DFT results

Calculations on Zn$_{\mathrm{Sn}}$ in TiRhCoSn (F$\bar{4}$3m) (1 in 8) with r²SCAN+rVV10 (remark: not the ground state) yield a density of states within about 0.4 eV of the Fermi level of 0.284 states/eV per atom, a spin polarisation near the Fermi level of 83.62 %, a net spin moment of the cell of 14 μB and a largest spin moment on one atom of 1.573 μB.

Calculations on the (11-20) surface of Cd5S3Te2 (R3m) (4.3 Å film) with DFT (r2SCAN) yield a computed smallest direct gap of 2.430 eV.